First-principles data

CdSnAsP (I212121, no. 24) by r2SCAN+rVV10 → convex hull distance ΔE_hull 4 meV/atom, cohesion energy 3.02 eV per atom, calculated density 5.27 g cm⁻³, DFT+SOC formation energy -0.167 eV per atom
In2TiO5 (indium titanate) (Pnma, no. 62), Cl_O center, 4c position, (x, y, z) = (0.37, 0.25, 0.15) by r2SCAN with HSE06 band edges → ε(+1/0) − E_v 3.68 eV, E_c − ε(+1/0) 0.01 eV
Hg3CdS4 (I-42m), (001) surface, ending in half a plane of Hg over 2 S by r2SCAN+rVV10 → Δz of surface Hg (positive away from the slab center) -1.20 Å
Ce2NI3 (C2/m, no. 12) by r2SCAN+rVV10 → convex hull distance ΔE_hull 44 meV/atom, cohesion energy 4.70 eV per atom, calculated density 5.68 g cm⁻³, DFT+SOC formation energy -1.708 eV per atom